When Ga₂BiSbSe₈ (space group #65) is calculated with GGA-PBEsol, the enthalpy of formation is 0.0 eV per atom.
When RhIn (space group #198) is calculated with r2SCAN+rVV10 (remark: doubtful: it includes the strain energy of another functional's geometry), the enthalpy of formation is -0.4 eV per atom.
We ran PBEsol+DMFT on TiVZn₄ (space group #123) and found that its largest screened d-shell local moment in the paramagnetic phase is 0.478 μ_B, its largest equal-time local magnetic moment of any d shell is 2.031 μ_B and its quasiparticle mass enhancement is 1.456.
We ran GGA-PBEsol on Hf₃MnP₄ (space group #156) (remark: without LO-TO splitting) and found that its maximum zone-center phonon frequency (no LO-TO splitting) is 435 cm-1.
We ran HSE on Ti₂PdCu (space group #123) and found that its mean density of states in a window of roughly ±0.2 eV centred on E_F is 0.727 states/eV per atom, its avg. Fermi velocity v_F is 3.221 10⁵ m/s, its G_VRH is 45.52 GPa, its E_Hill is 124.5 GPa, its elastic stiffness c11 is 209.4 GPa and its elastic stiffness c12 is 128.2 GPa.
We ran MS0 on Cs₂KI₃ (space group #164) and found that its calculated smallest valence-to-conduction band gap at the same k-point is 4.620 eV.
We ran MACE-MPA-0 (machine-learned potential) on Ag₄Cl₃Br (space group #121) (+0.75% uniaxial strain along [001]) and found that its elastic strain energy is 0.017 meV atom⁻¹ and its uniaxial normal stress (compression negative) is 0.025 GPa.
We ran r2SCAN+SOC on Hg₂BeSSe₂ (space group #156) and found that its enthalpy of formation is -0.4 eV per atom.
When CaAl2SiGeO8 (space group P3) is calculated with GGA-PBEsol, the bulk elastic modulus is 98 GPa.
We ran GGA-PBEsol on Zr₄Ta₄Al₃Ga (space group #38) and found that its cell volume per atom is 19 Å3/atom.
When Cs₂SeI₄ (space group #139) (-2.4% biaxial strain in the (001) plane) is calculated with GGA-PBEsol, the minimum optical phonon frequency ω_min at the Γ point (imaginary modes negative) is 12.50 cm-1, the mean electronic dielectric constant ε_∞ is 4.350 and the long-wavelength index of refraction (isotropic average) is 2.086.
When CoCuPt₈ (space group #65) is calculated with GGA-PBEsol, the mean density of states in a window of roughly ±0.4 eV centred on E_F is 1.403 states/eV per atom, the electron spin polarization in an energy window around E_F is -15.64 %, the G_VRH is 75.64 GPa, the E_Hill is 207.2 GPa, the maximum zone-centre phonon frequency ω_max of the modelled cell is 234.3 cm-1 and the maximum site-projected spin moment is 1.911 μ_B.